Computed values

According to r²SCAN, BaGa(BO3)F2 (P63/m) has a band center of the strongest IR absorption of 1280 cm⁻¹, an integrated intensity of the strongest infrared absorption band of 2556 km/mol, a summed IR intensity ΣI_IR of 4426 km/mol and a highest LO frequency of the IR-active modes of 1370 cm⁻¹.
At the r²SCAN level, BaCu2SnS4 (P3121) shows a band center of the strongest IR absorption of 201 cm⁻¹, an integrated intensity of the strongest infrared absorption band of 226 km/mol, a summed IR intensity ΣI_IR of 1753 km/mol and a highest LO frequency of the IR-active modes of 365 cm⁻¹.
According to PBEsol+U, F3OPd2 (Pm, no. 6) has a band center of the strongest IR absorption of 485 cm⁻¹, an integrated intensity of the strongest infrared absorption band of 732 km/mol, a summed IR intensity ΣI_IR of 1821 km/mol and a highest LO frequency of the IR-active modes of 622 cm⁻¹.
At the r2SCAN and HSE06 level, Cu2Ge4O13Sc2 (P2_1/m, no. 11) shows a band center of the strongest IR absorption of 477 cm⁻¹, an integrated intensity of the strongest infrared absorption band of 2521 km/mol, a summed IR intensity ΣI_IR of 14666 km/mol and a highest LO frequency of the IR-active modes of 1020 cm⁻¹.
According to r²SCAN, Al3LaO6 (C2/c, no. 15) has a band center of the strongest IR absorption of 846 cm⁻¹, an integrated intensity of the strongest infrared absorption band of 911 km/mol, a summed IR intensity ΣI_IR of 7034 km/mol and a highest LO frequency of the IR-active modes of 1017 cm⁻¹.
According to r²SCAN, PX-phase lead titanium oxide has a band center of the strongest IR absorption of 433 cm⁻¹, an integrated intensity of the strongest infrared absorption band of 1480 km/mol, a summed IR intensity ΣI_IR of 7034 km/mol and a highest LO frequency of the IR-active modes of 819 cm⁻¹.
According to r²SCAN, Ba2Cu2ThS5 (C2/m) has a band center of the strongest IR absorption of 189 cm⁻¹, an integrated intensity of the strongest infrared absorption band of 793 km/mol, a summed IR intensity ΣI_IR of 3166 km/mol and a highest LO frequency of the IR-active modes of 337 cm⁻¹.
At the r2SCAN+rVV10 and r2SCAN level, Al3ITe3 (Pnma, no. 62) shows a band center of the strongest IR absorption of 263 cm⁻¹, an integrated intensity of the strongest infrared absorption band of 426 km/mol, a summed IR intensity ΣI_IR of 1311 km/mol and a highest LO frequency of the IR-active modes of 413 cm⁻¹.